DFT results

With r2SCAN+rVV10 with HSE06 band edges, we obtain for Sc vacancy in Na3NdSc2Te6 (C2/m) (remark: further charges may be stable) an unpaired-electron count n_unp at a net charge of +1 of 0.00, an unpaired-electron count n_unp at a net charge of -2 of 1 and an unpaired-electron count n_unp at a net charge of -3 of 0.00.
With r2SCAN meta-GGA, we obtain for AlCu2GaO4(10-11) surface (P-3m1) (outermost layer a half layer of Ga, subsurface O) a work function Φ of 4.15 eV.
Calculations on the C_O defect in O9Te4 (R-3) (on the 18f position with (x, y, z) = (0.03, 0.77, 0.55)) with r2SCAN+rVV10 with HSE06 band edges (remark: further charges may be stable) yield an ε(4+/3+) − E_v of 1.94 eV, an E_c − ε(4+/3+) of 1.63 eV, an ε(3+/2+) − E_v of 2.19 eV, an E_c − ε(3+/2+) of 1.38 eV, an ε(2+/1+) − E_v of 2.33 eV and an E_c − ε(2+/1+) of 1.24 eV.
Calculations on the Sc_Al defect in AlO3Sc perovskite (Pnma) (at the chemical potential limit most favorable to the defect) with r2SCAN with HSE06 band edges yield a formation energy in the 0 charge state with the Fermi level at the valence band maximum of 1.32 eV, a formation energy in the -1 charge state with the Fermi level at the valence band maximum of 7.22 eV and a formation energy in the -2 charge state with the Fermi level at the valence band maximum of 13.47 eV.